Simulation summary

crystal, symmetry, case, method, remark, surface energy γ [J m-2]
Al1 Co1 La2 O6, R-3, "(11-20)-oriented surface, 10.7 Å film", r2SCAN+rVV10, -, 1.84
As1 Ca1 Mg1 Sb1 Sr1, Cmc21, "(100)-oriented surface, 9.0 Å film", BLYP, doubtful: it includes the strain energy of another functional's geometry, 0.73
Y3Sc2InN6, Cmmm, "(010) surface, 14.2 Å film", r2SCAN+D3(BJ)-ATM, -, 1.31
Ag2 Ca1 Ga2, P4/nmm, "(100)-oriented surface, 8.6 Å film", GAM, doubtful: it includes the strain energy of another functional's geometry, 0.56
Nb3 Ta10, P-1, "(010)-oriented surface, 10.8 Å film", HSE06, doubtful: it includes the strain energy of another functional's geometry, 2.87
PtCu8, I4/mmm, "(001) surface, 5.4 Å film", HSE06, doubtful: it includes the strain energy of another functional's geometry, 1.45
Fe1 Hf2 In1, P4/mmm, "(110)-oriented surface, 8.6 Å film", MACE-MPA-0 (machine-learned potential), -, 1.38
Ca3 Cu4 Ga4, I-43m, "(100)-oriented surface, 11.2 Å film", r2SCAN+D4, -, 1.43
Ag2 Sn1 Zn2, P4/mbm, "(100)-oriented surface, 3.9 Å film", r2SCAN, -, 0.73
C1 Pb1 Zr2, P63/mmc, "(11-20)-oriented surface, 8.4 Å film", vdW-DF3-opt1, doubtful: it includes the strain energy of another functional's geometry, 2.02
Ag4 Al5, I4/mmm, "(100)-oriented surface, 17.1 Å film", EAM (force field), -, 1.12
La2AgSn2, P4/mbm, "(100) surface, 15.2 Å film", PET-OMat-S (machine-learned potential), -, 0.82